DFT results

- Ag₂WO₄ (silver(I) tungstate) (Pnn2, #34): r2SCAN+rVV10 (remark: the highest polar mode's) TO phonon at Γ 888 cm⁻¹
- RbFeMo2O8 (P-3m1): r2SCAN+D4 (remark: the highest polar mode's) TO phonon at Γ 968 cm⁻¹
- zircon-type erbium orthophosphate: r2SCAN+rVV10 (remark: the highest polar mode's) TO phonon at Γ 1069 cm⁻¹
- K2NiF4-type strontium orthotitanate: HSE06+D3 (remark: the highest polar mode's) TO phonon at Γ 577 cm⁻¹